DFT results

Q: What does r2SCAN+rVV10 give for monoclinic YSe2 (P21/c) (spin polarization neglected)?
A: The ΔH_f is -1.8 eV per atom.

Task: estimate the r2SCAN+rVV10 result for Sn2MoO7 (P21/c).
Answer: ΔH_f -2.0 eV per atom

Task: estimate the r2SCAN+rVV10 result for triclinic Si3S7 (P1).
Answer: ΔH_f -0.7 eV per atom

Q: What does DFT-r2SCAN give for monoclinic Sr4ON2 (P2/m)?
A: The ΔH_f is -1.3 eV per atom.

Task: estimate the DFT-r2SCAN result for orthorhombic Cu3AlO6 (Pmma).
Answer: ΔH_f -1.2 eV per atom

Q: What does r2SCAN+rVV10 give for Cu3AlP2 (I-42d)?
A: The ΔH_f is -0.2 eV per atom.

Q: What does DFT-r2SCAN give for triclinic Ca3TiOS4 (P-1)?
A: The ΔH_f is -2.4 eV per atom.

Q: What does DFT-r2SCAN give for monoclinic Y2ZnRuO6 (P21/c)?
A: The ΔH_f is -2.6 eV per atom.

Q: What does DFT-r2SCAN give for monoclinic Ru3Au5 (C2/m)?
A: The ΔH_f is 0.0 eV per atom.

Q: What does r2SCAN+rVV10 give for monoclinic Hf2CO2 (P21/m)?
A: The ΔH_f is -2.7 eV per atom.

Q: What does DFT-r2SCAN give for orthorhombic SrMg2Ge (Cmcm)?
A: The ΔH_f is -0.4 eV per atom.

Q: What does DFT-r2SCAN give for K2Nd2Sb2O (I4/mmm)?
A: The ΔH_f is -1.6 eV per atom.

Q: What does r2SCAN+U+rVV10 give for tetragonal Co8TeO10 (I-4m2)?
A: The ΔH_f is -1.1 eV per atom.

Q: What does DFT-r2SCAN give for cubic CrS2 (Fd-3m)?
A: The ΔH_f is -0.7 eV per atom.

Q: What does r2SCAN+rVV10 give for Ni4AlPSe4 (R3m)?
A: The ΔH_f is -0.5 eV per atom.

Q: What does r2SCAN+U give for K2NaTiF6 (Immm)?
A: The ΔH_f is -3.4 eV per atom.